Crystal & Symmetry & Case & Method & Remark & Root mean square deviation (RMSD) of atomic positions from the lattice sites [Å] & Largest principal strain against the perfect crystal at equal volume, in any cell, uncertain by up to 2 points [%] \\
\hline
zirconium trialuminide & #139 & randomly distributed substitutional Cl on Zr sites, D0_23 structure, 5.8 defects per 100 lattice sites, i.e. 23% of the Zr sublattice & DFT (PBEsol) & many defects may have changed form on relaxing & 0.29 & 2.3 \\
Mo & Im-3m & randomly placed As atoms on Mo sites, 3.0 per 100 lattice sites & DFT (PBEsol) & - & 0.02 & 0.1 \\
scandium trialuminide & #221 & randomly distributed substitutional Re on Al sites, 12.0 defects per 100 lattice sites, i.e. 16% of the Al sublattice & DFT (PBEsol) & - & 0.11 & 1.0 \\